DFT results

Within DFT (r2SCAN), InCu2Lu2 (P4/mbm, tetragonal) is found to have a L* of 79, an a* (CIELAB colour) of 5, a b* (CIELAB color) of 11 and a C* value in CIELAB color space of 12.
Within r2SCAN+rVV10, C14H13N3 (P-1) is found to have a theoretical energy band gap of 2.56 eV.
Ti8Hf (I4/mmm, tetragonal) was studied in DFT (r2SCAN), where its plasma frequency equals 4.48 eV, its RMS Fermi velocity equals 3.00 ×10⁵ m/s, its ρ·λ equals 7.95 ×10⁻¹⁶ Ω m², its lowest plasma frequency ω_p equals 4.44 eV, its maximum plasma energy ħω_p equals 4.51 eV and its product of bulk resistivity and mean free path (ρ_0λ) along the optimal axis equals 7.84 ×10⁻¹⁶ Ω m².
Within r2SCAN+rVV10, BiAgTlBr6 (P-31c, trigonal) is found to have a density of states at the Fermi level of 0.61 per eV per atom.
The 193Ir Mössbauer effect in Td-IrTaTe4 was studied in r2SCAN+rVV10, where its mean IS (vs. metallic Ir) equals -0.64 mm/s.
ZrHf6Sc2 (C2/m, monoclinic) was studied in DFT (r2SCAN), where its V_zz at the Sc nucleus equals -2.58 ×10²¹ V/m², its asymmetry parameter η of the Sc EFG tensor equals 0.60, its Sc quadrupolar coupling constant C_Q (absolute value) equals 13.7 MHz, its Sc NQR frequency ν_NQR (highest line) equals 2.82 MHz, its V_zz at the Zr nucleus equals 7.33 ×10²¹ V/m² and its asymmetry parameter η of the Zr EFG tensor equals 0.63.
AlCrAsO6 (P-31c) was studied in r2SCAN+U, where its V_zz at the Al nucleus equals 0.69 ×10²¹ V/m², its asymmetry parameter η of the Al EFG tensor equals 0.00, its Al quadrupolar coupling constant C_Q (absolute value) equals 2.44 MHz, its Al NQR frequency ν_NQR (highest line) equals 0.733 MHz, its V_zz at the Cr nucleus equals 2.71 ×10²¹ V/m² and its asymmetry parameter η of the Cr EFG tensor equals 0.00.
Within DFT (r2SCAN), SnTiMg2O6 (R3, rhombohedral) is found to have a shear modulus μ of 100 GPa, an elastic modulus of 255 GPa, a transverse contraction ratio of 0.27, a density ρ of 4.86 g/cm3, a K of 182 GPa and an elastic anisotropy (universal index) of 0.05.
Within DFT (r2SCAN), AuRhLaSi2 (I-4m2, tetragonal) is found to have a theoretical SOC-corrected band gap of 0.00 eV.
Within r2SCAN shifted to the HSE06 gap, TbLiO2 (Pnma, orthorhombic) is found to have a real part of the refractive index for E ∥ a at 589 nm of 1.87, a n_b(589 nm) of 1.91 and an index of refraction along c at a wavelength of 589 nm of 1.84.
K3Ag2CdCl9 (P-3m1) was studied in r2SCAN+rVV10, where its L* equals 23, its a* (CIELAB colour) equals 33, its b* (CIELAB color) equals 17 and its C* value in CIELAB color space equals 37.
Within r2SCAN+rVV10, Ag2TeS3 (Cmc21, orthorhombic) is found to have a formation energy from the elements of -0.03 eV per atom.
Within DFT (r2SCAN), AlZr2Hf3 (Cmmm, orthorhombic) is found to have a density of states at the Fermi energy including spin-orbit interaction of 0.96 per eV per atom and a cohesive energy per atom with spin-orbit coupling (SOC) of 5.61 eV per atom.
AgAu6Zn2 (P-62m) was studied in DFT (r2SCAN), where its formation energy from the elements equals -0.10 eV per atom.
C14H11ErN2O11 (P-1) was studied in r2SCAN+rVV10 shifted to the HSE06 gap, where its RI at 589 nm (22° from the c axis) equals 1.57, its refractive index at 589 nm in a direction 22° from the a axis equals 1.93 and its index of refraction at 589 nm along a principal axis tilted 30° from b equals 2.04.
Within DFT (r2SCAN), CaMg2Sn3 (Cmmm) (remark: metallic, and in good metals electrons carry most of the heat) is found to have a B/G of 2.54, a v_l of 3.80 km s⁻¹, a shear wave velocity of 1.93 km s⁻¹, an average sound velocity of 2.17 km s⁻¹, a Debye temperature (Θ_D) of 221 K and an amorphous limit of the lattice thermal conductivity of 0.50 W/(m·K).